Within rev-vdW-DF2, the band of the antisymmetric deformation of CH3 bonded to C (mixed with the scissor of CH2 bonded to C and N; antisymmetric deformation of CH3 bonded to N; 7 modes per cell) at the reacting site after the step N-H* + Hf(NEtMe)4 → N-Hf(NEtMe)3* + HNEtMe on α-cristobalite SiO2(101) with a surface NH2 density of 4.9 nm⁻² (slab model with a cell area of 1.6 nm²) (remark: not checked against measurements; one of several forms of this termination; the product may have lower forms) is found to have an infrared intensity (per cell, field normal to the surface) of 5.2 km/mol.